DFT results

Formula, Space group, System, Functional, Remark, Result
MoRu intermetallic, P-6m2, "(0001) plane strained biaxially by -3.6%, remaining dimensions unchanged", MACE-MPA-0 (machine-learned potential), without LO-TO splitting, maximum zone-center phonon frequency (no LO-TO splitting) 226 1/cm
BaSeO, Cc, -, HSE06@PBE, -, calculated direct band gap 2.711 eV